First-principles data

crystal & space group & system & method & approx. Ti share of PDOS(E$_{F}$) [%] & approx. Si share of PDOS(E$_{F}$) [%] \\
\hline
Ti & P63/mmc & randomly placed Si atoms on Ti sites, 12.0 per 100 lattice sites & r²SCAN on PBEsol geometries & 99 & 1 \\